DFT results

crystal; space group; case; method; remark; result; experiment
Si₆C; No. 160; [112̄0] axis strained uniaxially by -0.75%; PBEsol; -; "lattice constant a 3.622 Å; lattice constant c 63.45 Å; density 2.508 g/cm³; mean distance to the nearest neighbour 2.153 Å; shortest distance from Si to its first shell of neighbours 1.910 Å; longest distance from Si to its first shell of neighbours 2.341 Å"; -
Ge7Sn; Cm; -; MACE-MPA-0 (machine-learned potential); -; volume 25 Å³ per atom; -
Ba₂NbPbO₆; No. 123; pressurized to 2.5 GPa; LDA; -; volume 15 Å³ per atom; -
CoSbO4; I-4m2; +1.6% biaxial strain in the (100) plane; r2SCAN+rVV10; doubtful; largest spin moment on one atom 1.750 μB; -
TiCrCSi; No. 160; [0001] axis strained uniaxially by -3%; LDA; -; "density of states within about 0.2 eV of the Fermi level 0.849 states/eV per atom; mean Fermi velocity 2.275 10⁵ m/s"; -
NbO2; I41/amd; -1.5% biaxial strain in the (110) plane; r²SCAN; -; "lattice constant a 4.008 Å; lattice constant c 8.668 Å; density 5.960 g/cm³; mean distance to the nearest neighbour 2.004 Å; shortest distance from Nb to its first shell of neighbours 2.004 Å; longest distance from Nb to its first shell of neighbours 2.135 Å"; unstrained NbO2 (I41/a): density = 5.9 g/cm³ (single crystal, 293 K)
ordered In₀.₅Ga₀.₅S; No. 123; -; PBE; doubtful; mean Fermi velocity 7.677 10⁵ m/s; -
In₅GaP₆; No. 8; -; r²SCAN; doubtful: it includes the strain energy of another functional's geometry; energy of formation -0.4 eV per atom; -